First-principles data

We ran r2SCAN+rVV10 on α-SnO in P4/nmm (remark: doubtful: it includes the strain energy of another functional's geometry) and found that its E − E(Cmc21) is -148.0 meV atom⁻¹.

When BiPd in P63/mmc is calculated with PET-MAD-S 1.6 (machine-learned potential), the E − E(Cmc21) is -37.87 meV atom⁻¹.